Simulation summary

When an O atom (bonded to 2 In, 1 Ga and 1 Zn; 2.97 Å from the defect) at an O vacancy holding one H (charge -1; as H on metal; the missing O was bonded to 2 In and 1 Ga; nearest metals Ga at 1.7 Å, In at 1.8 Å, In at 2.2 Å, Ga at 3.3 Å and Zn at 3.5 Å) in amorphous InGaZnO4 quenched at 3 K/ps is calculated with DFT-r2SCAN (remark: such values missed their lab check; a learned potential made the glass; it may ionize in a larger cell; metals trap two of the electrons, and in HSE06 such forms are almost never as stable as charge +1; the sign means little, as η is near 1), the ¹⁷O NMR quadrupolar coupling parameter C_Q is -2.60 MHz and the quadrupole asymmetry parameter η is 0.96.

We ran HSE06 on r2SCAN geometries on an O atom (bonded to 3 In at 2.08 to 2.26 Å) in indium gallium oxide (amorphous, 2 In per 1 Ga) (defect-free, quenched sample 2) (remark: such values missed their lab check; a learned potential made the glass) and found that its ¹⁷O NMR quadrupolar coupling parameter C_Q is 5.47 MHz.

When an O atom (neighbours Zn at 1.89 Å (which has 3 O), Zn at 1.99 Å (4 O), In at 2.16 Å (4 O), In at 2.28 Å (6 O); 2.69 Å from the defect) at an O vacancy (charge 0; the missing O was bonded to 2 In and 2 Zn; nearest metals Zn at 1.6 Å, In at 1.9 Å, In at 2.2 Å, Zn at 2.4 Å and In at 3.5 Å) in amorphous indium gallium zinc oxide with an atomic ratio of In:Ga:Zn = 2:1:1 is calculated with LAK on r2SCAN geometries (remark: such values missed their lab check; a learned potential made the glass), the ¹⁷O NMR quadrupolar coupling parameter C_Q is 1.89 MHz and the quadrupole asymmetry parameter η is 0.59.

When an O atom (bonded to 1 In, 1 Ga and 2 Zn; 3.44 Å from the defect) at interstitial H (charge -1; as a hydroxyl; nearest metals Zn at 2.4 Å, Ga at 2.5 Å, Zn at 3.0 Å, In at 3.2 Å and Ga at 3.3 Å) in amorphous indium gallium zinc oxide with an atomic ratio of In:Ga:Zn = 4:2:3 is calculated with HSE06 on r2SCAN geometries (remark: such values missed their lab check; a learned potential made the glass; it may ionize in a larger cell; metals trap two of the electrons, and in HSE06 such forms are almost never as stable as charge +1; includes a lasting rearrangement of the glass), the ¹⁷O NMR quadrupolar coupling parameter C_Q is 2.84 MHz.

We ran r2SCAN with semicore states on an O atom (bonded to 1 In, 2 Ga and 1 Zn at 1.86 to 2.25 Å) in amorphous indium gallium zinc oxide with an atomic ratio of In:Ga:Zn = 2:3:1 (defect-free, quenched sample 1) (remark: such values missed their lab check; a learned potential made the glass) and found that its ¹⁷O NMR quadrupolar coupling parameter C_Q is -1.96 MHz.

When an O atom (bonded to 3 Ga at 1.85 to 1.97 Å) in amorphous indium gallium zinc oxide with an atomic ratio of In:Ga:Zn = 1:3:2 (defect-free, quenched sample 3) is calculated with r2SCAN with semicore states (remark: such values missed their lab check; a learned potential made the glass), the ¹⁷O NMR quadrupolar coupling parameter C_Q is 5.59 MHz.

When an O atom (bonded to 3 In and 1 Zn at 2.01 to 2.23 Å) in amorphous In-Ga-Zn oxide (In:Ga:Zn = 3:2:1) (defect-free, quenched sample 2) is calculated with r2SCAN with semicore states (remark: such values missed their lab check; a learned potential made the glass), the ¹⁷O NMR quadrupolar coupling parameter C_Q is 3.97 MHz.

When an O atom (bonded to 1 In, 1 Ga and 2 Zn; 3.36 Å from the defect) at interstitial H (charge +1; as a hydroxyl; nearest metals Zn at 2.2 Å, Zn at 2.4 Å, Zn at 2.5 Å, Ga at 2.5 Å and In at 2.7 Å) in amorphous indium gallium zinc oxide with an atomic ratio of In:Ga:Zn = 1:1:2 is calculated with LAK on r2SCAN geometries (remark: such values missed their lab check; a learned potential made the glass), the ¹⁷O NMR quadrupolar coupling parameter C_Q is -2.61 MHz.

We ran LAK on r2SCAN geometries on an O atom (bonded to 2 In and 2 Zn at 1.90 to 2.24 Å) in amorphous indium gallium zinc oxide with an atomic ratio of In:Ga:Zn = 5:1:6 (defect-free, quenched sample 4) (remark: such values missed their lab check; a learned potential made the glass) and found that its ¹⁷O NMR quadrupolar coupling parameter C_Q is 3.64 MHz.

When an O atom (bonded to 2 In and 1 Ga at 1.83 to 2.09 Å) in amorphous In-Ga-Zn oxide (In:Ga:Zn = 1:4:1) (defect-free, quenched sample 2) is calculated with DFT-r2SCAN (remark: such values missed their lab check; a learned potential made the glass), the ¹⁷O NMR quadrupolar coupling parameter C_Q is 5.28 MHz and the quadrupole asymmetry parameter η is 0.33.

We ran LAK on r2SCAN geometries on an O atom (neighbours Zn at 1.79 Å (which has 3 O), In at 2.06 Å (5 O), In at 2.06 Å (5 O); 3.19 Å from the defect) at an O vacancy (charge +2; the missing O was bonded to 2 In, 1 Ga and 1 Zn; nearest metals In at 2.1 Å, In at 2.3 Å, Ga at 2.4 Å, Zn at 2.9 Å and Ga at 3.3 Å) in amorphous In-Ga-Zn oxide (In:Ga:Zn = 3:1:2) (remark: such values missed their lab check; a learned potential made the glass; includes a lasting rearrangement of the glass) and found that its ¹⁷O NMR quadrupolar coupling parameter C_Q is 4.75 MHz and its quadrupole asymmetry parameter η is 0.27.

We ran HSE06 on r2SCAN geometries on an O atom (bonded to 1 In and 3 Zn; 2.77 Å from the defect) at interstitial H (charge -1; as H on metal; nearest metals Zn at 1.7 Å, Zn at 1.8 Å, In at 2.8 Å, Zn at 2.9 Å and Zn at 3.1 Å) in indium zinc oxide (amorphous, 1 In per 1 Zn) (remark: such values missed their lab check; a learned potential made the glass; usually not the lowest form at this charge) and found that its ¹⁷O NMR quadrupolar coupling parameter C_Q is -2.45 MHz.